r2SCAN ΔSCF on r2SCAN+rVV10 geometries run on bare Si(100), with buckled dimers (p(2×2)), N atom (in C2H6N; bonded to 2 C, and to Si of the surface) of the adsorbed product of the step Ti(NMe2)4 → Ti(NMe2)3* + NMe2*, coverage 0.85 per nm² (remark: not checked against measurements; the product may have lower forms) finished: ΔBE(N 1s) vs. N bonded to 2 C and Ti in Ti(NMe2)4(g) = 0.50 eV, initial-state part of the N 1s shift (relative to N bonded to 2 C and Ti in gaseous Ti(NMe2)4) = 1.80 eV, final-state (screening) part of the N 1s shift (relative to N bonded to 2 C and Ti in gaseous Ti(NMe2)4) = -1.30 eV
one-shot HSE06 on r2SCAN+rVV10 orbitals and geometries run on a free-standing (001) film of 6 cation layers cut from monoclinic (P21/c) ZrO2, 2×1 cell, bare, doped with 2 N for O and 1 O vacancy per 54 Å² cell, dopants in the outermost cation layer (remark: not checked against measurements) finished: energy of solution of nitrogen from NH3, releasing H2O = 2.475 eV per N
PBEsol on r2SCAN+rVV10 geometries run on a free-standing (110) film of 6 cation layers cut from rutile (P42/mnm) TiO2, 2×1 cell, bare, doped with 1 Zr for Ti per 38 Å² cell, dopants in the second cation layer (remark: the same calculation in r2SCAN+rVV10 missed its lab check) finished: segregation energy from the film's middle (negative if favorable) = -0.040 eV per Zr
r2SCAN with semicore states run on amorphous In-Ga-Zn-O (In:Ga:Zn = 5:1:3), O atom (bonded to 3 In and 1 Zn at 2.04 to 2.21 Å), defect-free, quenched sample 5 (remark: such values missed their lab check; a learned potential made the glass) finished: oxygen-17 quadrupolar coupling C_Q = 2.13 MHz